DFT results

At the r²SCAN+DMFT on the frontier bands at 600 K level, orthorhombic SmCrO$_3$ (remark: 4f moments left out) shows an instantaneous local moment along one axis by DMFT on the frontier bands of 2.99 μB. At the r²SCAN+DMFT on the frontier bands at 600 K level, YVO3 (Pnma) shows an instantaneous local moment along one axis by DMFT on the frontier bands of 1.99 μB. At the r²SCAN+DMFT on the frontier bands at 600 K level, MgV$_2$O$_5$ (Cmcm) (bands: r2scan, kelvin: 600) shows an instantaneous local moment along one axis by DMFT on the frontier bands of 1 μB. At the r²SCAN+DMFT on the frontier bands at 600 K with U = 3.7 eV and J = 0.46 eV level, Ga4VO8 (C2/m) (u: 3.7, j: 0.46, bands: r2scan, kelvin: 600) shows an instantaneous local moment along one axis by DMFT on the frontier bands of 1 μB.